Simulation summary

Ce3Si2 (P4/mbm)
functional: r²SCAN
volume: 25.7 Å³ per atom

YNiSi (Pnma)
functional: r²SCAN
formation energy: -0.83 eV per atom

Ba3HfTa4O15 (Pc)
functional: r2SCANh
volume: 14.0 Å³ per atom

(01-12)-oriented K2LiAlH6 surface (R-3m)
functional: r²SCAN
surface energy: 0.35 J/m²

AgCdAlTe3 (C222_1)
functional: an optimally tuned hybrid (PBE-based, with a spin-orbit correction)
theoretical excess of the least direct gap over the band gap, by the optimally tuned hybrid: 0.00 eV

PdCr2O6 (P4_2/mnm)
functional: r2SCAN+U
volume: 9.8 Å³ per atom

CaSbS2Br (C2/m)
functional: diffusion Monte Carlo on cohesion (with LDA's fixed nodes)
cohesive energy by diffusion Monte Carlo: 3.70 eV per atom

Bi3O5 (C2/m)
functional: r2SCAN+rVV10
formation energy: -1.21 eV per atom

Nb2GeC MAX phase (P63/mmc)
functional: r²SCAN
net magnetic moment: 0.00 μB per atom

LiCaAsO4 (Cmcm)
functional: AFQMC on cohesion (against r2SCAN)
correction by AFQMC to the cohesive energy: 0.00 eV per atom

Ti3SiC (Cmcm)
functional: r²SCAN
density: 4.51 g/cm³
energy above competing phases: 8 meV/atom
cohesive energy: 6.13 eV/atom
states at Fermi level: 0.61 per eV per atom

zircon-type CaCrO4
functional: HSE06
theoretical least direct gap: 3.70 eV